First-principles data

Ta3Fe [P4/mmm] was studied in r²SCAN, where its V/N equals 16 Å³/atom.

Within r²SCAN, Hf4GaSb [P4/mcc] is found to have a V/N of 21 Å³/atom.

Within r²SCAN, Ca2AuGa3 [Fmmm] is found to have an occupation n_5d per Au atom of 9.7, a barycentre of the filled part of the Au 5d band referenced to the Fermi energy of -4.78 eV, an occupation n_4s per Ga atom of 1.3, a barycentre of the filled part of the Ga 4s band referenced to the Fermi energy of -6.39 eV, an occupation n_4p per Ga atom of 2.6 and a barycentre of the filled part of the Ga 4p band referenced to the Fermi energy of -2.45 eV.

CuFeBr2Cl2 [C2] was studied in HSE06, where its calculated bandgap energy equals 2.0 eV.

Within r²SCAN, K2Mo2O7 [P-1] is found to have a calculated E_g^dir of 3.81 eV.

CsAgNiCl6 [P312] was studied in r2SCAN+U+rVV10, where its calculated bandgap energy equals 0.6 eV.

AgAl2Se4 [I-4] was studied in r2SCAN+rVV10, where its V/N equals 25 Å³/atom.

Within r²SCAN, Hf5NbRu4 [P4/mmm] is found to have a bare intraband plasma frequency ħω_p of 4.14 eV, a smallest principal value of unscreened ħω_p of 3.04 eV, a first (lowest) plasmon energy of 13.35 eV, an α_s (opaque sample) of 44 %, a fraction of daylight transmitted by a 10-nm-thick film of 22 % and a width of the hyperbolic region of 0.00 eV.

CaMg3Zn [P21/m] was studied in r²SCAN, where its electronic DOS at the Fermi energy equals 0.46 per eV per atom.

Within r²SCAN, GdYAg2O4 [P-3m1] is found to have an n-type DOS effective mass of 0.69 m_e, a N_C (300 K) of 1.4e+19 cm⁻³, a separation between the lowest conduction band and the next one of the same spin of 0.55 eV, a hole mass of 3.2 m_e, a density-of-states mass m_d* for holes of 14 m_e and a N_v at 300 K of 1.3e+21 cm⁻³.

Ti6BBi2 [P-62m] was studied in r²SCAN, where its interband ε_2 at 0.5 eV equals 50, its interband ε_2 at 0.75 eV equals 50, its interband ε_2 at 1 eV equals 32, its interband ε_2 at 1.25 eV equals 36, its interband ε_2 at 1.5 eV equals 32 and its interband ε_2 at 2 eV equals 16.

Within r2SCAN shifted to the HSE06 gap, BaCuTiS3 [Cmcm] is found to have an index of refraction for a-polarized light (589 nm) of 2.96, a RI at 589 nm (along b) of 2.55 and an index of refraction along c at a wavelength of 589 nm of 3.32.

Within r²SCAN, Bi2CdO6 [P321] is found to have a conduction-band effective mass of 0.17 m_e.

BiHfS3 [Pnma] was studied in HSE06, where its calculated bandgap energy equals 0.0 eV.

CaPdPt [Imma] was studied in r²SCAN, where its D(E_F) with spin-orbit interaction equals 0.64 per eV per atom.

KLiSb2S4 [Cmcm] was studied in r²SCAN, where its S 3p-band center vs. VBM (occupied states) equals -2.90 eV.

Within r²SCAN, Ti3TaNb4 [Immm] is found to have a reflectance at 450 nm of 50 %, a reflectance at 550 nm of 51 %, a reflectance at 633 nm of 56 % and a reflectance at 650 nm of 58 %.

Within r2SCAN+rVV10, LiYNpS4 [Imma] is found to have a net spin moment of 0.0 μB/atom.

RbV(HPO3)2 [Cmc21] was studied in r2SCAN+U, where its occupation n_3p per P atom equals 1.5, its P 3p-band center vs. VBM (occupied states) equals -6.95 eV, its occupation n_2p per O atom equals 5.1 and its O 2p-band center vs. VBM (occupied states) equals -4.43 eV.

Within HSE06, NiInCr4Se8 [F-43m] is found to have a calculated E_g^dir of 1.02 eV.

Sr2ScPuO6 [P21/c] was studied in r²SCAN, where its closest Sc–O contact distance equals 2.11 Å, its closest Pu–O contact distance equals 2.13 Å and its closest Sr–O contact distance equals 2.51 Å.

C12H18BaN8O10 [C2] was studied in r²SCAN, where its electronic band gap at the r2SCAN level without SOC equals 3.24 eV.

C5H10CuO6 [P21] was studied in r2SCAN+rVV10 shifted to the HSE06 gap, where its RI at 589 nm (along b) equals 1.56, its refractive index at 589 nm for light polarized at 20° to a equals 1.63 and its refractive index at 33° from [001] at a wavelength of 589 nm equals 1.65.

Within r²SCAN, SrGdFe4C4 [P4/mmm] is found to have a 400–700 nm absorption cross section per volume of a sphere in water in the small-particle limit of 20 μm²/μm³ and a 700–1350 nm absorption cross section per volume of a sphere in water in the small-particle limit of 6.5 μm²/μm³.